When C<sub>5</sub>H<sub>8</sub>CuO<sub>5</sub> in P2<sub>1</sub>/c is calculated with DFT-HSE06, the computed minimum direct band gap is 4.36 eV.